{"compound": "aluminum-doped Hf0.5Zr0.5O2, antipolar orthorhombic phase (Pbca), 6.25% of cation sites doped, 1.56% of oxygen sites vacant as compensation", "system": "on a (111) polar-phase template at +2% epitaxial strain, in its own energetically favored orientation, one Hf15Zr15Al2O63 quasirandom configuration", "method": "r2SCAN+rVV10", "remark": "not checked against measurements", "short lattice constant of the pseudocubic cell [Å]": 5.042, "intermediate pseudocubic lattice parameter [Å]": 5.093, "longest pseudocubic axis [Å]": 5.255}
{"compound": "scandium-doped HfO2, antipolar orthorhombic phase (Pbca), 12.5% of cation sites doped, 3.12% of oxygen sites vacant as compensation", "system": "fully relaxed Hf28Sc4O62 supercell, one special quasi-random structure", "method": "LDA", "remark": "not checked against measurements", "short lattice constant of the pseudocubic cell [Å]": 4.957, "intermediate pseudocubic lattice parameter [Å]": 5.018, "longest pseudocubic axis [Å]": 5.160}
{"compound": "nonpolar orthorhombic Pbcn polymorph of HfO2 at an Ti cation fraction of 6.25%", "system": "on a (001) polar-phase template at -2% epitaxial strain, in its own energetically favored orientation, one Hf30Ti2O64 quasirandom configuration", "method": "PBEsol", "remark": "not checked against measurements", "short lattice constant of the pseudocubic cell [Å]": 4.899, "intermediate pseudocubic lattice parameter [Å]": 5.114, "longest pseudocubic axis [Å]": 5.711}
{"compound": "antipolar orthorhombic (Pbca) HfO2 with La on 3.12% of the cation sites and F on 1.56% of the anion sites", "system": "stress-free, one quasi-random Hf31LaO63F cell", "method": "r2SCAN", "remark": "not checked against measurements", "short lattice constant of the pseudocubic cell [Å]": 5.032, "intermediate pseudocubic lattice parameter [Å]": 5.087, "longest pseudocubic axis [Å]": 5.244}
{"compound": "aluminum-doped HfO2, monoclinic P21/c polymorph, 18.8% cation-site substitution, 4.69% of O sites vacant as compensation", "system": "fully relaxed Hf26Al6O61 supercell, one special quasi-random structure", "method": "HSE06", "remark": "not checked against measurements", "short lattice constant of the pseudocubic cell [Å]": 5.081, "intermediate pseudocubic lattice parameter [Å]": 5.089, "longest pseudocubic axis [Å]": 5.269}
{"compound": "strontium-doped ZrO2, antipolar orthorhombic phase (Pbca), 3.12% of cation sites doped, 1.56% of oxygen sites vacant as compensation", "system": "on a (111) polar-phase template at +2% epitaxial strain, in its own energetically favored orientation, one Zr31SrO63 quasirandom configuration", "method": "r2SCAN+rVV10", "remark": "not checked against measurements", "short lattice constant of the pseudocubic cell [Å]": 5.101, "intermediate pseudocubic lattice parameter [Å]": 5.147, "longest pseudocubic axis [Å]": 5.320}
{"compound": "monoclinic (P21/c) ZrO2 with Ba on 3.12% of the cation sites and compensating vacancies on 1.56% of the O sites", "system": "clamped to the polar phase's (001) plane at +2% biaxial strain, in its own lowest orientation, one quasi-random Zr31BaO63 cell", "method": "LDA", "remark": "not checked against measurements", "short lattice constant of the pseudocubic cell [Å]": 5.117, "intermediate pseudocubic lattice parameter [Å]": 5.121, "longest pseudocubic axis [Å]": 5.337}
{"compound": "t-phase ZrO2 (P42/nmc) with 6.25% Al (cation-site basis) and 1.56% compensating O vacancies (O-site basis)", "system": "on a (111) polar-phase template at -1% epitaxial strain, in its own energetically favored orientation, one Zr30Al2O63 quasirandom configuration", "method": "LDA", "remark": "not checked against measurements", "short lattice constant of the pseudocubic cell [Å]": 5.009, "intermediate pseudocubic lattice parameter [Å]": 5.016, "longest pseudocubic axis [Å]": 5.125}